Q: What does B3LYP-D4/C-PCM with no outer waters give for aqueous-phase [Sr(C₃H₂O₄)(H₂O)₇] (square antiprismatic, singlet, ligand bound by 1 carboxyl O; ligand, in any protonation state: malonate)?
A: The distance from the most positive H to its bonded O atom is 0.970 angstrom, the vibrational ZPE is 575.8 kJ/mol and the number of atoms directly bonded to the strontium atom is 8.

Task: estimate the B3LYP-D4/C-PCM with no outer waters result for aqueous [Hf(C3H2O4)2(OH)2]²⁻ (octahedral, singlet, ligand bound by 4 carboxyl O; ligand, in any protonation state: malonate).
Answer: distance from the most positive H to its bonded O atom 0.966 angstrom, vibrational ZPE 345.8 kJ/mol and number of atoms directly bonded to the hafnium atom 6

Task: estimate the B3LYP-D4/C-PCM with no outer waters result for aqueous-phase [Y(C₄H₃O₆)(H₂O)₆] (capped square antiprismatic, singlet, ligand bound by 1 alcohol O and 2 carboxyl O, protonated at alcohol O; ligand, in any protonation state: L-tartrate).
Answer: distance from the most positive H to its bonded O atom 0.970 angstrom, vibrational ZPE 587.9 kJ/mol and number of atoms directly bonded to the yttrium atom 9

Q: What does B3LYP-D4/C-PCM with no outer waters give for [La(C₂H₃O₂)(OH)(H₂O)₇]⁺(aq) (capped square antiprismatic, singlet, ligand bound by 1 carboxyl O; ligand, in any protonation state: acetate)?
A: The distance from the most positive H to its bonded O atom is 0.970 angstrom, the vibrational ZPE is 599.8 kJ/mol and the number of atoms directly bonded to the lanthanum atom is 9.

Task: estimate the B3LYP-D4/C-PCM with no outer waters result for the aqueous [WO₂(H₂PO₄)₂(OH)(H₂O)]⁻ ion (distorted octahedral, singlet, ligand bound by 2 phosphoryl O, protonated at phosphoryl O ×4; ligand, in any protonation state: phosphate).
Answer: distance from the most positive H to its bonded O atom 0.973 angstrom, vibrational ZPE 319.9 kJ/mol and number of atoms directly bonded to the tungsten atom 6

Task: estimate the B3LYP-D4/C-PCM with no outer waters result for aqueous [Fe(C10H13N2O8)(H2O)] (distorted octahedral, sextet, ligand bound by 2 amine N and 3 carboxyl O, protonated at carboxyl O; ligand, in any protonation state: ethylenediaminetetraacetate).
Answer: distance from the most positive H to its bonded O atom 0.972 angstrom, vibrational ZPE 724.6 kJ/mol and number of atoms directly bonded to the iron atom 6

Task: estimate the B3LYP-D4/C-PCM with no outer waters result for the aqueous species Bi(NH₃)₃(H₂O)₅³⁺ (distorted dodecahedral, singlet).
Answer: distance from the most positive H to its bonded O atom 0.971 angstrom, vibrational ZPE 615.0 kJ/mol and number of atoms directly bonded to the bismuth atom 8

Q: What does B3LYP-D4/C-PCM with no outer waters give for aqueous [Bi(C2O4)(OH)(H2O)3] (pentagonal pyramidal, singlet, ligand bound by 2 carboxyl O; ligand, in any protonation state: oxalate)?
A: The distance from the most positive H to its bonded O atom is 0.972 angstrom, the vibrational ZPE is 286.9 kJ/mol and the number of atoms directly bonded to the bismuth atom is 6.